DFT results

Within r2SCAN+U, Sr4Fe3O10 (P-1) is found to have a valence-band effective DOS at 300 K of 8.6e+19 cm^-3, a spacing between the uppermost valence band and the next one of like spin of 0.02 eV and an energy separation between the spin-up and spin-down valence-band maxima of 0.59 eV.
MnRu3 (P6_3/mmc) was studied in r2SCAN, where its Re εr at 633 nm wavelength equals 9.1 and its absorptive part ε2 of the complex permittivity for 633 nm light equals 49.
Within r2SCAN, ScNiRhPt (Pmmm) is found to have a formation enthalpy of -0.76 eV/atom.
La3Ag2In (P4/mmm) was studied in r2SCAN, where its C_abs/V of a small sphere in water (400–700 nm) equals 23 μm²/μm³ and its C_abs/V of a small sphere in water (700–1350 nm) equals 5.7 μm²/μm³.
Within r2SCAN, Y2HfNi9 (R-3m) is found to have a resistivity × MFP, worst axis of 18.1 ×10⁻¹⁶ Ω m² and a spin polarization of the current of 6 %.
Li4MoBr6F (F-43m) was studied in r2SCAN+U+rVV10, where its density-of-states mass of conduction electrons equals 0.80 m₀, its conduction-band effective DOS at 300 K equals 1.8e+19 cm^-3, its gap to the next-higher conduction band in the same spin channel equals 0.30 eV, its hole effective mass mp* equals 2.5 m₀, its hole DOS mass mdh equals 3.3 m₀ and its valence-band effective DOS at 300 K equals 1.5e+20 cm^-3.
Within r2SCAN+rVV10, Tl5Se2Br (I4/mcm) is found to have an average volume per atom of 30.0 Å³/atom.
BVO (BiVO4) (Pnna) was studied in r2SCAN, where its hole effective mass along the c axis equals 1.4 m₀, its m*h,a equals 2.7 m₀ and its mh* (∥ b) equals 2.7 m₀.